When a C atom (in C8H20N2Si; bonded to 2 H, N and C; one of 4 alike) of reacted SiH2(NEt2)2 (split into C8H20N2Si (on Ir) and 2 × H (on Ir)) on clean (111) surface of iridium (adsorbed at an areal density of 0.63/nm²) is calculated with r²SCAN ΔSCF on r²SCAN+rVV10 geometries (remark: not checked against measurements; other products may be lower), the initial-state part of the C 1s shift (relative to C bonded to 2 H, N and C in gaseous SiH2(NEt2)2, after adding the adsorbate-free surface's work function) is 1.80 eV.
We ran r²SCAN ΔSCF on r²SCAN+rVV10 geometries on a C atom (bonded to 3 H and Pt; C-Pt 2.03 Å) of intact adsorbed Pt(MeCp)Me3 on bare GaAs(110) (coverage 0.74 per nm²) (remark: not checked against measurements; partly dissociated, with a bond stretched by over 18%) and found that its initial-state part of the C 1s shift (relative to C bonded to 3 H and Pt in gaseous Pt(MeCp)Me3) is 1.74 eV.